Computed values

According to r2SCAN meta-GGA, the (130) surface of SrNi5P3 (Cmcm) (no spin) has a surface energy of 1.31 J/m2. At the r2SCAN meta-GGA level, the (11-20) surface of ScZr2O3 (P-62m) shows a surface energy of 1.45 J/m2. At the r2SCAN meta-GGA level, the (001) surface of Ni4Pd3Cu (P4/mmm) shows a surface energy of 1.75 J/m2. According to r2SCAN meta-GGA, the (211) surface of Co₃Fe₅ (Im3̄m, No. 229) has a surface energy of 2.91 J/m2. According to r2SCAN meta-GGA, the (11-20) surface of LiNbO3-type ZnSnO3 (R3c) has a surface energy of 1.57 J/m2. According to r2SCAN meta-GGA, the (114) surface of ordered BeTe₀.₇₅Se₀.₂₅ (P4̄m2, No. 115) has a surface energy of 0.43 J/m2. At the r2SCAN+rVV10 level, the (0001) surface of Mg₅P₃ (R3̄m, No. 166) shows a surface energy of 0.65 J/m2. At the r2SCAN meta-GGA level, the (11-26) surface of Ti4CrMnInAl (R3m) shows a surface energy of 2.03 J/m2. At the r2SCAN meta-GGA level, the (201) surface of ordered MgSiAs₀.₅P₁.₅ (C2, No. 5) shows a surface energy of 0.95 J/m2. According to r2SCAN meta-GGA, the (210) surface of TiCrGe (Pnma) has a surface energy of 1.68 J/m2. At the r2SCAN meta-GGA level, the (100) surface of Fe₂Li₂O₉Ru₂ (Pbcn, No. 60) shows a surface energy of 1.05 J/m2. At the r2SCAN+rVV10 level, the (133̄) surface of Ga₂Se₂Te (Cc, No. 9) shows a surface energy of 0.52 J/m2.